Task: estimate the rev-vdW-DF2//r2SCAN+rVV10 result for the reaction Mn* + Cl* + CH4(g) → Mn(CH3)* + HCl(g) at a top Mn atom (originally bonded to 5 Cl) on MnCl2(10-14) (1.58 nm² cell) (remark: not checked against measurements).
Answer: energy of reaction for ligand uptake 2.59 eV

Q: What does DFT-PBEsol give for the band of the wag of NH2 bonded to Si (mixed with the Si-N stretch of NH2 bonded to Si; 2 modes per cell) at the reacting site after the step N-H* + HfCl4 → N-HfCl3* + HCl on α-cristobalite SiO2(101) at a coverage of 4.9 NH2 nm⁻² (1.6 nm² cell) (remark: not checked against measurements; one of several forms of this termination; the product may have lower forms; less sure, as it couples to atoms that were held; rough, from few k-points)?
A: The integrated IR absorption intensity per cell, summed over both in-plane polarisations is 850 km/mol.

Task: estimate the r2SCAN on HSE06 geometries result for a substitutional fluorine impurity at the oxygen site neighboring a substitutional carbon impurity at the oxygen site in β-Ga2O3 (charge 0, spin 1/2, on the O site with 3 Ga at a mean 1.91 Å and the O site with 3 Ga at a mean 1.87 Å, about C1 symmetry, nucleus: O with 3 Ga at 1.80 to 1.98 Å, 2.89 Å from the atom with the most spin) (remark: this charge is never the stable one; in a test radical the isotropic part was over 25% off the all-electron value).
Answer: ¹⁷O hyperfine coupling (A_xx + A_yy + A_zz)/3 -21.6 MHz and ¹⁷O anisotropic hfi parameter (A∥ − a)/2 -5.86 MHz

Task: estimate the ωB97M-V//ωB97X-D3(BJ) result for the H⁻ + Ir(PF3)4⁺ ion-pair channel of gas-phase IrH(PF3)4 under electron impact (remark: not checked against measurements).
Answer: 0 K thermochemical limit for the reaction 9.85 eV